Computed values

Formula & Space group & expt. & Functional & Result \\
\hline
SrGaSbO & No. 160 & - & r2SCAN & ρ_calc 5.16 g cm⁻³; decomposition energy ΔE_d (compound minus competing phases) -52 meV/atom; cohesive energy 4.16 eV per atom \\
Sn₂AsSe & No. 166 & - & PBEsol & ρ_calc 6.61 g cm⁻³; density of states at the Fermi level 0.59 per eV per atom \\
beryllium imide & No. 129 & - & r2SCAN+rVV10 & ρ_calc 1.88 g cm⁻³; decomposition energy ΔE_d (compound minus competing phases) -7 meV/atom; cohesive energy 4.57 eV per atom \\
Nb₃Ga₂ & No. 127 & - & r2SCAN & ρ_calc 8.30 g cm⁻³; decomposition energy ΔE_d (compound minus competing phases) -34 meV/atom; cohesive energy 5.44 eV per atom; density of states at the Fermi level 0.37 per eV per atom \\
ScAl₃C₃ & No. 160 & - & r2SCAN+rVV10 & ρ_calc 3.31 g cm⁻³; cohesive energy 5.99 eV per atom \\
NaPd & No. 194 & - & r2SCAN & ρ_calc 4.49 g cm⁻³; cohesive energy 2.40 eV per atom; density of states at the Fermi level 0.508 per eV per atom \\
AgSeS & No. 31 & - & r2SCAN & ρ_calc 5.55 g cm⁻³; decomposition energy ΔE_d (compound minus competing phases) 16 meV/atom; cohesive energy 2.85 eV per atom; density of states at the Fermi level 0.43 per eV per atom \\
HgZnAsO₄ & No. 2 & - & r2SCAN+rVV10 & ρ_calc 6.05 g cm⁻³; decomposition energy ΔE_d (compound minus competing phases) 40 meV/atom; cohesive energy 3.67 eV per atom \\
NaAuSc₂O₄ & No. 164 & - & r2SCAN+rVV10 & ρ_calc 6.18 g cm⁻³; decomposition energy ΔE_d (compound minus competing phases) 33 meV/atom; cohesive energy 5.90 eV per atom \\
In₂Pb₄Sn & No. 166 & - & LDA & ρ_calc 10.13 g cm⁻³; density of states at the Fermi level 0.51 per eV per atom \\
PbTe & Pm-3m & PbTe (Fm-3m): cohesive energy = 465 kJ/mol (heats of formation); PbTe (cubic, Fm-3m): density = 8.2459 g/cm³ & r2SCAN+rVV10 & ρ_calc 8.95 g cm⁻³; decomposition energy ΔE_d (compound minus competing phases) 253 meV/atom; cohesive energy 3.04 eV per atom; density of states at the Fermi level 0.58 per eV per atom \\
NaInS₂ & No. 166 & - & r2SCAN & ρ_calc 3.99 g cm⁻³; decomposition energy ΔE_d (compound minus competing phases) -72 meV/atom; cohesive energy 3.45 eV per atom \\
huntite-type yttrium aluminum borate & - & density = 3.72 g/cm³ (huntite type, single crystal) & r2SCAN & ρ_calc 3.74 g cm⁻³; decomposition energy ΔE_d (compound minus competing phases) -19 meV/atom; cohesive energy 6.77 eV per atom \\
KPt₄Ge & No. 187 & - & HSE06+D3 & ρ_calc 13.75 g cm⁻³; decomposition energy ΔE_d (compound minus competing phases) 120 meV/atom \\
ThRuGa & P-62m & - & r2SCAN & ρ_calc 11.07 g cm⁻³; cohesive energy 5.67 eV per atom; density of states at the Fermi level 0.662 per eV per atom \\
KBaNbO₄ & No. 33 & - & r2SCAN & ρ_calc 4.20 g cm⁻³; decomposition energy ΔE_d (compound minus competing phases) 7 meV/atom; cohesive energy 5.83 eV per atom \\
MgHgIn & No. 62 & - & r2SCAN & ρ_calc 8.14 g cm⁻³; cohesive energy 1.64 eV per atom; density of states at the Fermi level 0.36 per eV per atom \\
rhodium oxyhydroxide & No. 160 & - & r2SCAN+rVV10 & ρ_calc 6.15 g cm⁻³; decomposition energy ΔE_d (compound minus competing phases) 63 meV/atom; cohesive energy 4.45 eV per atom \\
ThOsSi & No. 129 & - & r2SCAN & ρ_calc 11.98 g cm⁻³; cohesive energy 6.98 eV per atom; density of states at the Fermi level 0.384 per eV per atom \\
sodium tantalum oxide & No. 161 & NaTaO3 (perovskite type, Pnma): density = 7.119 g/cm³ (X-ray cell volume) & PBEsol & ρ_calc 7.06 g cm⁻³ \\
ThPdAg & No. 139 & - & PBE & ρ_calc 11.10 g cm⁻³; decomposition energy ΔE_d (compound minus competing phases) 64 meV/atom; cohesive energy 4.65 eV per atom; density of states at the Fermi level 0.84 per eV per atom \\
Pb₃SnS₄ & No. 6 & - & r2SCAN+rVV10 & ρ_calc 7.01 g cm⁻³; cohesive energy 3.76 eV per atom \\
BePdF4 & I-4 & - & r2SCAN & ρ_calc 4.35 g cm⁻³; decomposition energy ΔE_d (compound minus competing phases) 85 meV/atom; cohesive energy 4.27 eV per atom \\
Ru₃Al₂B₂ & No. 65 & - & r2SCAN & ρ_calc 8.08 g cm⁻³; decomposition energy ΔE_d (compound minus competing phases) 81 meV/atom; cohesive energy 6.01 eV per atom; density of states at the Fermi level 0.35 per eV per atom \\